r²SCAN+rVV10 run on cubic potassium tantalum oxide, spin polarisation off finished: mass density = 7.05 g/cm3, energy of cohesion = 6.52 eV per atom; vs lab value: KTaO3 (perovskite, Pm-3m): density = 6.97 g/cm³
r2SCAN run on rhombohedral Al31RhO48 (R3) finished: mass density = 4.14 g/cm3, energy above the convex hull of competing phases = 9 meV/atom, energy of cohesion = 6.39 eV per atom
r²SCAN+U run on NiSn(BO3)2 (R-3) finished: mass density = 5.17 g/cm3, energy above the convex hull of competing phases = -30 meV/atom
r2SCAN run on hexagonal beryllium selenide (P63/mmc) finished: mass density = 4.92 g/cm3, energy above the convex hull of competing phases = 565 meV/atom, energy of cohesion = 3.54 eV per atom; vs lab value: BeSe (F-43m): cohesive energy = 725 kJ/mol (heats of formation); BeSe (sphalerite, F-43m): density = 4.315 g/cm³
r2SCAN run on cubic ordered Mg0.25Zn0.75Se (P-43m) finished: mass density = 4.71 g/cm3, energy above the convex hull of competing phases = 14 meV/atom, energy of cohesion = 3.02 eV per atom
r2SCAN run on orthorhombic TiTaN (Pmn21) finished: mass density = 10.58 g/cm3, energy above the convex hull of competing phases = 42 meV/atom, energy of cohesion = 7.08 eV per atom, density of states at the Fermi level = 0.25 per eV per atom
r²SCAN+U run on triclinic Bi3W2SbO12 (P1) finished: mass density = 8.70 g/cm3, energy above the convex hull of competing phases = 9 meV/atom
LDA run on orthorhombic Ac4GeTe3 (Cmmm) finished: mass density = 8.11 g/cm3, energy above the convex hull of competing phases = 4 meV/atom, density of states at the Fermi level = 0.40 per eV per atom
HSEsol run on triclinic NiGa14AlO24 (P1) finished: mass density = 5.93 g/cm3, energy above the convex hull of competing phases = 24 meV/atom
r2SCAN run on Nb2Mn (I4/mmm) finished: mass density = 8.55 g/cm3, energy above the convex hull of competing phases = 82 meV/atom, energy of cohesion = 5.30 eV per atom, density of states at the Fermi level = 0.47 per eV per atom
r2SCAN run on tetragonal SrCu11 (I41/amd) finished: mass density = 7.97 g/cm3, energy above the convex hull of competing phases = 22 meV/atom, energy of cohesion = 3.73 eV per atom, density of states at the Fermi level = 0.31 per eV per atom
r2SCAN run on orthorhombic rubidium thioarsenate (Pnma) finished: mass density = 3.04 g/cm3, energy above the convex hull of competing phases = -68 meV/atom, energy of cohesion = 3.16 eV per atom
r2SCAN run on tetragonal Ru2Be2Al (P4/mbm) finished: mass density = 7.50 g/cm3, energy above the convex hull of competing phases = -66 meV/atom, energy of cohesion = 5.37 eV per atom, density of states at the Fermi level = 0.17 per eV per atom
r2SCAN run on triclinic Ba17CdCr12S36 (P1) finished: mass density = 4.46 g/cm3, energy above the convex hull of competing phases = 44 meV/atom, energy of cohesion = 4.52 eV per atom
r2SCAN run on monoclinic ScHf4NbSi4 (Pm) finished: mass density = 9.02 g/cm3, energy above the convex hull of competing phases = 35 meV/atom, energy of cohesion = 6.27 eV per atom, density of states at the Fermi level = 0.64 per eV per atom
r2SCAN run on chalcopyrite cadmium silicon diarsenide finished: mass density = 5.03 g/cm3, energy above the convex hull of competing phases = -48 meV/atom, energy of cohesion = 3.07 eV per atom; vs lab value: density = 5.12 g/cm³ (chalcopyrite, X-ray density, X-ray diffraction)